Crystal & System & Theory & Remark & Result \\
\hline
alpha-cristobalite SiO2 (101) surface carrying 4.9 × 10¹⁴ single silanols/cm² & those unreacted O-H bonds that were held in place (5 per cell) around the step O-HfBr3* + H2S → O-HfBr2(SH)* + HBr (earlier: HfBr4 binds at O-H and loses Br as HBr), 1.6 nm² supercell & finite-field PBEsol & not checked against measurements; the product may have lower forms; each bond is taken as a local mode & post-reaction IR intensity summed over their stretching modes, with the field perpendicular to the surface 190 km/mol \\
a-InGaZnO4 with 6.9 surface OH sites per nm² & those unreacted O-H bonds that were held in place (4 per cell) around the step O-H* + O-SiH3* → (O)2SiH2* + H2 (earlier: SiH3(NiPr2) binds at O-H and loses NiPr2 as HNiPr2), 1.2 nm² supercell & finite-field PBEsol & not checked against measurements; one small patch, and a learned potential made the glass; the product may have lower forms; each bond is taken as a local mode & post-reaction IR intensity summed over their stretching modes, with the field perpendicular to the surface 60 km/mol \\
hydroxylated (-111) surface of monoclinic HfO2 with 2.3 terminal OH/nm² and 2.3 bridging OH/nm² & those unreacted O-H bonds that were held in place (5 per cell) around the step O-MoO2Cl* + H2O → O-MoO2(OH)* + HCl (earlier: MoO2Cl2 binds at O-H and loses Cl as HCl), 1.3 nm² supercell & finite-field PBEsol & not checked against measurements; each bond is taken as a local mode & total IR intensity of their stretching modes before the reaction step (electric field normal to the surface) 97 km/mol \\
Si(110) surface with all other sites capped by H & those unreacted Si-H bonds that were held in place (8 per cell) around the step SiH3CH3(g) → SiH3* + CH3* (at two bonded surface atoms (bare Si and bare Si)), 1.3 nm² supercell & finite-field PBEsol & not checked against measurements; each bond is taken as a local mode & total IR intensity of their stretching modes before the reaction step (electric field normal to the surface) 61 km/mol \\
hydrogen-covered germanium (111) & those unreacted Ge-H bonds that were held in place (8 per cell) around the step AsH3(g) + H* → AsH2* + H2(g) (at a surface Ge atom), 1.2 nm² supercell & finite-field PBEsol & not checked against measurements; each bond is taken as a local mode & total IR intensity of their stretching modes before the reaction step (electric field normal to the surface) 191 km/mol \\
NH2/NH-terminated β-Si3N4(0001) (6.0 NH2 nm⁻², 6.0 NH nm⁻²) & those unreacted N-H bonds that were held in place (23 per cell) around the step N-Hf(NH2)(NEtMe)2* + NH3 → N-Hf(NH2)2(NEtMe)* + HNEtMe (earlier: Hf(NEtMe)4 binds at N-H and loses NEtMe as HNEtMe, then NH3 replaces the grafted group's NEtMe with NH2, releasing HNEtMe), 1.5 nm² supercell & finite-field PBEsol & not checked against measurements; the product may have lower forms; each bond is taken as a local mode & post-reaction IR intensity summed over their stretching modes, with the field perpendicular to the surface 302 km/mol \\